[HSE06] CaAs2S3O (space group Cm): calculated band gap = 2.0 eV